Simulation summary

| Formula | Space group | System | Functional | Remark | Result |
|---|---|---|---|---|---|
| zinc-blende GaAs | F-43m | Si on As's site next to a vacancy of Ga, charge -1, spin 1/2, about Cs symmetry, nucleus: As with 3 Ga at 2.42 to 2.46 Å, 3.74 Å from the atom with the most spin, mean of 2 alike | r2SCAN on HSE06 geometries | this charge is never the stable one | quadrupole coupling eQVzz/h of ⁷⁵As -44.7 MHz; net spin on the atom (in its Voronoi cell) 0.034 electrons |
| the gas-phase abstraction Ti(N(CH3)2)2Cl2 + H → Ti(CH3NCH2)(N(CH3)2)Cl2 + H2 | - | - | transition-state theory with Eckart tunneling on ωB97M-V//ωB97X-D3(BJ) | not checked against measurements | log10 of the rate constant in cm³ molecule⁻¹ s⁻¹ (100 °C, high-pressure limit) -13.5; log10 of the rate constant in cm³ molecule⁻¹ s⁻¹ (200 °C, high-pressure limit) -13.0; log10 of the rate constant in cm³ molecule⁻¹ s⁻¹ (300 °C, high-pressure limit) -12.6; log10 of the rate constant in cm³ molecule⁻¹ s⁻¹ (400 °C, high-pressure limit) -12.3 |